Computed values

When ScNi<sub>5</sub>P<sub>2</sub> (space group #71) is calculated with DFT (r2SCAN), the shear modulus is 82 GPa and the Young's modulus is 214 GPa.
We ran r2SCAN+rVV10 on Zr2Se3 (space group C2/m) and found that its theoretical band gap is 0.00 eV.
When Ti<sub>3</sub>SnN (space group #123) is calculated with DFT-PBEsol (remark: the magnetic order is undecided), the net moment is 0.18 μB per atom.
We ran DFT-PBEsol on Li2Ni3Zn4 (space group P-3m1) and found that its shear modulus is 41 GPa and its Young's modulus is 110 GPa.
We ran DFT-PBEsol on Ni2ZnGe (space group Fm-3m) and found that its bulk modulus is 179 GPa.
When SrZnAsF (space group #129) is calculated with DFT (r2SCAN), the volume is 19.2 Å³ per atom.
When the (211) face of Heusler Co<sub>2</sub>FeSi is calculated with DFT (r2SCAN), the work function is 4.31 eV.
When the (102) face of CrMnSi<sub>2</sub> (space group #4) is calculated with DFT (r2SCAN), the work function is 4.38 eV.